DFT results

Hf-site-substituted SrHfO3 in the perovskite structure (2 Sn per 8 f.u.), single stress-free SQS cell, P21/m / r2SCAN+rVV10 (remark: not checked against measurements) / relative contribution of O orbitals to the VB edge: 0.95 / proportion of the conduction band edge derived from oxygen states: 0.37 / proportion of the conduction band edge derived from tin states: 0.32 / proportion of the conduction band edge derived from hafnium states: 0.27 / proportion of the conduction band edge derived from strontium states: 0.05
(110)-stacked superlattice of perovskite-structured BaTiO3 and BaZrO3, 2 and 2 cation planes in turn, stress-free, space group Pma2 / r2SCAN+rVV10 (remark: not checked against measurements) / relative contribution of O orbitals to the VB edge: 0.99 / proportion of the conduction band edge derived from titanium states: 0.81 / proportion of the conduction band edge derived from zirconium states: 0.13
perovskite-type SrHfO3 co-doped on the Sr sublattice with 1 Bi and 1 Na per 8 formula units, stress-free P1 structure, lowest-energy arrangement identified / r2SCAN+rVV10 (remark: not checked against measurements; functionals give different space groups) / relative contribution of O orbitals to the VB edge: 0.85 / relative contribution of Bi orbitals to the VB edge: 0.11 / proportion of the conduction band edge derived from hafnium states: 0.46 / proportion of the conduction band edge derived from bismuth states: 0.28 / proportion of the conduction band edge derived from oxygen states: 0.17 / proportion of the conduction band edge derived from strontium states: 0.09
TiO2 in the rutile structure with Ti partially replaced by Ga and V (1 and 1, respectively, in 16 formula units), lowest-energy configuration found, relaxed to zero stress, space group Cm / r2SCAN+rVV10 (remark: not checked against measurements) / relative contribution of O orbitals to the VB edge: 0.98 / proportion of the conduction band edge derived from vanadium states: 0.64 / proportion of the conduction band edge derived from titanium states: 0.19 / proportion of the conduction band edge derived from oxygen states: 0.15
perovskite-type SrHfO3 in which zinc replaces 1 of the hafnium atoms and lanthanum replaces 2 of the strontium atoms in 8 formula units, stress-free P1 structure, lowest-energy arrangement identified / r2SCAN+rVV10 (remark: not checked against measurements) / relative contribution of O orbitals to the VB edge: 0.72 / relative contribution of Zn orbitals to the VB edge: 0.23 / proportion of the conduction band edge derived from hafnium states: 0.69 / proportion of the conduction band edge derived from lanthanum states: 0.19 / proportion of the conduction band edge derived from oxygen states: 0.06 / proportion of the conduction band edge derived from strontium states: 0.05
rutile TiO2 codoped with 1 P_Ti and 1 N_O per 16 f.u., lowest-energy configuration found, relaxed to zero stress, space group Cm / r2SCAN+rVV10 (remark: not checked against measurements; the rutile cell is partly reconstructed; the rutile cell can't hold a distortion that may lower it) / relative contribution of O orbitals to the VB edge: 0.83 / relative contribution of N orbitals to the VB edge: 0.12 / relative contribution of Ti orbitals to the VB edge: 0.05 / proportion of the conduction band edge derived from titanium states: 0.94 / proportion of the conduction band edge derived from oxygen states: 0.06